At the B2GP-PLYP-D3(BJ)//ωB97X-D3(BJ) level, the gas-phase dissociative electron attachment e⁻ + AlF(OH)2 → Al(OH)2 + F⁻ (remark: not checked against measurements) shows an E_th (thermochemical, 0 K) of 3.36 eV.

According to r2SCAN-D4//ωB97X-D3(BJ), the gas-phase dissociative ionization e⁻ + CoH(chd) → CoH + chd⁺ + 2 e⁻ (chd: 1,3-cyclohexadiene) (remark: not checked against measurements) has an E_th (thermochemical, 0 K) of 9.79 eV.

According to ωB97M-V//ωB97X-D3(BJ), the gas-phase ion-pair formation e⁻ + ScCp → Sc⁺ + Cp⁻ + e⁻ (remark: not checked against measurements) has an E_th (thermochemical, 0 K) of 8.11 eV.

At the B2GP-PLYP-D3(BJ)//ωB97X-D3(BJ) level, the gas-phase dissociative ionization e⁻ + Co(SiH3)(CO)2 → Co(SiH3)(CO) + CO⁺ + 2 e⁻ (remark: not checked against measurements; a ground state's spin is unsure) shows an E_th (thermochemical, 0 K) of 14.97 eV.

According to r2SCAN-D4//ωB97X-D3(BJ), dissociative electron attachment to gas-phase ReO2Cl yielding ReOCl⁻ + O (remark: not checked against measurements) has an E_th (thermochemical, 0 K) of 5.07 eV.

At the r2SCAN-D4//ωB97X-D3(BJ) level, the gas-phase dissociative electron attachment e⁻ + InCpCl2 → InCl2 + Cp⁻ (remark: not checked against measurements) shows an E_th (thermochemical, 0 K) of 0.36 eV.

According to PBE0-D3(BJ)//ωB97X-D3(BJ), electron-impact dissociative attachment of PFBr2 gas forming PBr2 and F⁻ (remark: not checked against measurements) has an E_th (thermochemical, 0 K) of 1.49 eV.

According to B2GP-PLYP-D3(BJ)//ωB97X-D3(BJ), the gas-phase dissociative ionization e⁻ + GeH3(OMe) → GeH3 + OCH3⁺ (rearranged) + 2 e⁻ (remark: not checked against measurements) has an E_th (thermochemical, 0 K) of 10.92 eV.

At the PBE0-D3(BJ)//ωB97X-D3(BJ) level, the gas-phase ion-pair formation e⁻ + InMe2(StBu) → InMe2⁺ + StBu⁻ + e⁻ (remark: not checked against measurements) shows an E_th (thermochemical, 0 K) of 7.02 eV.

According to ωB97M-V//ωB97X-D3(BJ), the gas-phase dissociative ionization e⁻ + GeMe2(NMe2) → GeMe(NMe2)⁺ + CH3 + 2 e⁻ (remark: not checked against measurements) has an E_th (thermochemical, 0 K) of 9.29 eV.

At the ωB97M-V//ωB97X-D3(BJ) level, the gas-phase dissociative ionization e⁻ + TaCl2Br → TaCl2⁺ + Br + 2 e⁻ (remark: not checked against measurements; a ground state's spin is unsure) shows an E_th (thermochemical, 0 K) of 11.76 eV.

According to ωB97M-V//ωB97X-D3(BJ), the gas-phase dissociative electron attachment e⁻ + SiF3(OtBu) → SiF3⁻ + OtBu (remark: not checked against measurements) has an E_th (thermochemical, 0 K) of 3.00 eV.

According to CCSD(T)//ωB97X-D3(BJ), the gas-phase dissociative electron attachment e⁻ + BMe2(OiPr) → BMe(OiPr) + CH3⁻ (remark: not checked against measurements) has an E_th (thermochemical, 0 K) of 4.28 eV.

According to r2SCAN-D4//ωB97X-D3(BJ), the reaction CF3CH2I(g) + e⁻ → CF3⁻(g) + CH2I(g) (parent molecule: 1,1,1-trifluoro-2-iodoethane) (remark: not checked against measurements) has an E_th (thermochemical, 0 K) of 2.23 eV.

At the PBE0-D3(BJ)//ωB97X-D3(BJ) level, the gas-phase dissociative electron attachment e⁻ + SiEtCl2 → SiCl2⁻ + C2H5 (remark: not checked against measurements) shows an E_th (thermochemical, 0 K) of 0.70 eV.

According to ωB97M-V//ωB97X-D3(BJ), the gas-phase dissociative electron attachment e⁻ + Rh(hfac)(CO) → Rh(CO)⁻ + hfac (hfac: hexafluoroacetylacetonato) (remark: not checked against measurements) has an E_th (thermochemical, 0 K) of 2.73 eV.